Computed values

Formula & Symmetry & Theory & Magnetic moment [μB per atom] \\
\hline
CaLaCoNbO$_6$ & Pc & DFT (r2SCAN) & 0.00 \\
Lu6In5TiO18 & Cm & r2SCANh & 0.00 \\